Simulation summary

We ran r²SCAN on SrGa₂SnO₆ (R3̄) (at a temperature of 300 K) and found that its median velocity of phonons carrying heat along the worst-conducting direction is 2.4 km/s and its median τ of heat-carrying phonons along the direction of lowest κ is 15 ps. When 2H-molybdenum sulfide selenide (P6₃mc) (at a temperature of 600 K) is calculated with r2SCAN+rVV10, the median velocity of phonons carrying heat along the worst-conducting direction is 1.5 km/s and the median τ of heat-carrying phonons along the direction of lowest κ is 46 ps. We ran r2SCAN+rVV10 on ordered WTe₁.₅Se₀.₅ (Pm) (at a temperature of 300 K) and found that its median v_g of heat-carrying phonons along the κ_max direction is 2.1 km/s and its median lifetime of the phonons responsible for heat conduction along the easiest heat-flow direction is 22 ps. When disilicon tritelluride (Si₂Te₃) (P3̄1m) (at a temperature of 300 K) is calculated with r2SCAN+rVV10, the median v_g of heat-carrying phonons along the κ_max direction is 1.7 km/s and the median lifetime of the phonons responsible for heat conduction along the easiest heat-flow direction is 18 ps. When BaMnO3 (P63cm) (at 300 K) is calculated with r2SCAN+U, the median v_g of heat-carrying phonons along the κ_max direction is 7.4 km/s and the median lifetime of the phonons responsible for heat conduction along the easiest heat-flow direction is 4.1 ps. We ran r2SCAN+rVV10 on Rb₂MnS₂ (Ibam) (at a temperature of 300 K) and found that its median velocity of phonons carrying heat along the worst-conducting direction is 1.2 km/s and its median τ of heat-carrying phonons along the direction of lowest κ is 11 ps. We ran r²SCAN on SmMnSbO (P4/nmm) (at a temperature of 300 K) and found that its median velocity of phonons carrying heat along the worst-conducting direction is 1.5 km/s and its median τ of heat-carrying phonons along the direction of lowest κ is 45 ps. We ran r2SCAN+rVV10 on Sn₃Se₂S₂ (C2/m) (at a temperature of 300 K) and found that its median velocity of phonons carrying heat along the worst-conducting direction is 1.2 km/s and its median τ of heat-carrying phonons along the direction of lowest κ is 16 ps. When WMo₃Se₄S₄ (P3m1) (at a temperature of 300 K) is calculated with r2SCAN+rVV10, the median v_g of heat-carrying phonons along the κ_max direction is 2.8 km/s and the median lifetime of the phonons responsible for heat conduction along the easiest heat-flow direction is 34 ps. We ran r2SCAN+U on Ba₂Fe₃O₈ (P1̄) (at a temperature of 600 K) and found that its median v_g of heat-carrying phonons along the κ_max direction is 2.1 km/s and its median lifetime of the phonons responsible for heat conduction along the easiest heat-flow direction is 3.6 ps. When BiSb₃Se₆ (P2₁/m) (at a temperature of 300 K) is calculated with r2SCAN+rVV10, the median velocity of phonons carrying heat along the worst-conducting direction is 0.53 km/s and the median τ of heat-carrying phonons along the direction of lowest κ is 3.1 ps. We ran r²SCAN on Y₄C₇ (P2₁/c) (at a temperature of 600 K) and found that its median v_g of heat-carrying phonons along the κ_max direction is 2.1 km/s and its median lifetime of the phonons responsible for heat conduction along the easiest heat-flow direction is 3.9 ps.